Computed values

Task: estimate the rev-vdW-DF2 result for the band of the symmetric C-H stretch of CH3 bonded to O (the higher in wavenumber of 2 such; one mode per cell) at the reacting site after the step O-H* + O-Hf(OMe)3* → (O)2Hf(OMe)2* + MeOH (earlier: Hf(OMe)4 monomer binds at O-H and loses OMe as MeOH) on amorphous SiO$_{2}$ surface with 4.1 OH groups per nm² (supercell cross-section 1.5 nm²) (remark: one small patch, and a learned potential made the glass; the product may have lower forms).
Answer: mean length of the stretching bonds 1.103 Å

Task: estimate the rev-vdW-DF2 result for the band of the Hf-N stretch of N bonded to two C and Hf (mixed with the torsion of CH3 bonded to N; the lower in wavenumber of 2 such; one mode per cell) at the reacting site after the step Hf(NMe2)4 → Hf(NMe2)3* + NMe2* on Ru(0001) with 0.25 ML of O in hcp hollows, (2×2) (supercell cross-section 1.0 nm²) (remark: the product may have lower forms).
Answer: mean length of the stretching bonds 2.076 Å

Q: What does rev-vdW-DF2 give for the band of the symmetric Si-C stretch of CH3 bonded to Si (one mode per cell) at the reacting site after the step SiMe3Cl → SiMe3* + Cl* on pristine TiN(100) (supercell cross-section 1.2 nm²) (remark: the product may have lower forms)?
A: The mean length of the stretching bonds is 1.894 Å.

Q: What does DFT (PBEsol) give for the band of the O-H stretch of hydrogen-bonded OH bonded to Si (one mode per cell) at the reacting site after the step O-SiH3* + H2O → O-SiH2(OH)* + H2 (earlier: SiH3(NiPr2) binds at O-H and loses NiPr2 as HNiPr2) on amorphous InGaZnO4 with 6.9 OH per nm² (1.2 nm² cell) (remark: one small patch, and a learned potential made the glass; the product may have lower forms)?
A: The mean length of the stretching bonds is 1.027 Å.

Task: estimate the r2SCAN+rVV10 result for the band of the symmetric C-H stretch of CH3 bonded to O (2 modes per cell) at the reacting site after the step N-H* + SiPh(OMe)3 → N-SiPh(OMe)2* + MeOH on β-Si$_{3}$N$_{4}$(0001) with NH$_{2}$ and NH coverages of 6.0 and 6.0 nm⁻² (supercell cross-section 1.5 nm²) (remark: the product may have lower forms).
Answer: mean length of the stretching bonds 1.096 Å and Cartesian force constant between the bond's two atoms (along the bond) 29.0 eV/Å²

Task: estimate the r2SCAN+rVV10 result for the band of the antisymmetric Hf-O stretch of OH bonded to two Hf (4 modes per cell) at the reacting site after the step O-H* + MoO2Cl2 → O-MoO2Cl* + HCl on hydroxylated (001)-oriented monoclinic HfO$_{2}$ surface with 7.6 × 10¹⁴ bridging OH/cm² (supercell cross-section 1.1 nm²) (remark: the product may have lower forms).
Answer: mean length of the stretching bonds 2.115 Å and Cartesian force constant between the bond's two atoms (along the bond) 6.3 eV/Å²

Task: estimate the r2SCAN+rVV10 result for the band of the C-H stretch of CH bonded to two C, Ir and Ru (one mode per cell) at the reacting site after the step Ru(EtCp)2 → C14H17Ru* + H* (Ru(EtCp)2 dissociates at a C-H bond of an ethyl's CH3) on bare Ir(111) (1.0 nm² cell) (remark: the product may have lower forms).
Answer: mean length of the stretching bonds 1.140 Å and Cartesian force constant between the bond's two atoms (along the bond) 19.9 eV/Å²

Q: What does rev-vdW-DF2 give for the band of the antisymmetric C-H stretch of CH3 bonded to C (the highest in wavenumber of 3 such; one mode per cell) at the reacting site after the step ZnEt2 → ZnEt* + Et* on clean Mo(110) (supercell cross-section 1.1 nm²) (remark: the product may have lower forms)?
A: The mean length of the stretching bonds is 1.100 Å.

Task: estimate the rev-vdW-DF2 result for the band of the Al-O stretch of OH bonded to Al (mixed with the bend of OH bonded to Al; the 2nd highest in wavenumber of 3 such; one mode per cell) on amorphous Al$_{2}$O$_{3}$ surface with 7.2 OH groups per nm² (supercell cross-section 1.1 nm²) (remark: one small patch, and a learned potential made the glass).
Answer: mean length of the stretching bonds 1.749 Å